BeGeN2 [No. 33] was studied in DD-r²SCANH with spin-orbit coupling, where its bandgap difference (lowest direct − fundamental, DD-r2SCANH) equals 0.00 eV.

Within r²SCAN+rVV10, Tl2CdSnSe4 [No. 15] is found to have a ρ of 6.64 g/cm³, a decomposition energy ΔE_d (compound minus competing phases) of 41 meV/atom and a crystal binding energy relative to isolated atoms of 3.06 eV atom⁻¹. As measured, Tl2CdSnSe4 (α, tetragonal, I-42m) has a density of 7.144 g/cm³ (from X-ray lattice parameters).

Zr6N7 [No. 146] was studied in r2SCAN meta-GGA, where its E_form equals -1.64 eV atom⁻¹.

Within r2SCAN meta-GGA, Y2Pt2Pb [No. 127] is found to have a modulus of rigidity of 38 GPa and an elastic modulus (E) of 101 GPa.